Calculated properties

When a substitutional F impurity at the C site adjacent to a substitutional Ti impurity at the Si site (F_C–Ti_Si) in 4H-silicon carbide (space group P63mc, no. 186) (4H polytype, charge 0, C1 but nearly Cs symmetry) is calculated with PBEsol at r2SCAN's lattice, the bond length F-Si (at the defect) is 1.642 Å.
We ran r2SCAN ΔSCF on the O atom (of those within 4 Å) whose 1s level changes most at interstitial H (charge -1) in a-InGaZnO (In:Ga:Zn = 3:1:2) (remark: not checked against measurements; a learned potential made the glass; some sites aren't minima in HSE06; some sites include a lasting rearrangement of the glass; most sites probably have a lower form) and found that its scatter (1σ) of the core-level O 1s binding-energy shift (over 28 sites) is 0.33 eV.
When migration of the O atom deeper into ZrSi2 at its Si-terminated (021) surface (axes c < a < b, the most weakly bound atom of an adsorbed layer of 9.8 O atoms/nm² (6 per cell), with the others left on the surface, from its most stable site on the surface to that up to 2.58 Å deep) is calculated with rev-vdW-DF2 (remark: not checked against measurements; magnetic, but relaxed without spin), the overall barrier (without zero-point energy) is 0.75 eV, the zero-point correction to the barrier is -0.02 eV and the rate prefactor (300 °C) is 8.9e+12 s⁻¹.
We ran optB88-vdW//rev-vdW-DF2 on cleavage of Si2H6* into SiH3SiH2* + H* on a Mo3Si(110) slab terminated by Si and pre-covered by 3.0 CO per nm² (1.35 nm² cell) (remark: the same calculation in rev-vdW-DF2 missed its lab check on clean surfaces' barriers; an adsorbate has partly split; the saddle has no imaginary mode on a rigid slab) and found that its activation barrier from the adsorbed reactant is 0.17 eV and its reverse activation barrier from the separately adsorbed products is 0.45 eV.
We ran HSE06 ΔSCF on r2SCAN+rVV10 geometries on an O atom (bonded to C and Si, and to Si of the surface; O-C 1.45 Å, O-Si 1.99 Å, O-surface Si 1.65 Å) of intact adsorbed Si(OEt)4 on bare β-Si3N4 (0001) surface (coverage 0.67 per nm²) (remark: not checked against measurements; the surface is metastable, as it has a lower form; partly dissociated, with a bond stretched by over 18%) and found that its core-level O 1s binding-energy shift (relative to O bonded to C and Si in gaseous Si(OEt)4) is 0.98 eV.
When a single In adatom on diamond(111), with one H on each top C atom is calculated with rev-vdW-DF2 (remark: the same calculation in r2SCAN+rVV10 missed its lab check on barriers; a barrier under about 0.01 eV isn't resolved), the hopping diffusion barrier in the easiest direction is 0.003 eV.
When cleavage of NbI5* into NbI4* + I* on a NbSi2(10-12) slab terminated by Si and pre-covered by 6.5 CH3 per nm² (1.53 nm² cell) is calculated with r2SCAN+rVV10//rev-vdW-DF2 (remark: the same calculation in rev-vdW-DF2 missed its lab check on clean surfaces' barriers; the barrier may be far too high, as the path may not begin at the reactant's lowest pose; the surface itself rearranges; the layer rearranges into a higher form than its reference, and a lower one may exist; may include a further rebuilding of the surface), the energy of the transition state relative to the gas-phase reactant is 0.97 eV.
We ran r2SCAN on HSE06 geometries on a substitutional Ga impurity at the Al site adjacent to Cu in an interstitial position (Ga_Al–Cu_i) in α-alumina (space group R-3c, no. 167) (charge +3, spin 1, about C1 symmetry, nucleus: Cu with 6 O at 1.90 to 1.92 Å and 1 Al at 2.28 Å, part of the defect and with the most spin) and found that its net spin on the atom (in its Voronoi cell) is 0.945 electrons.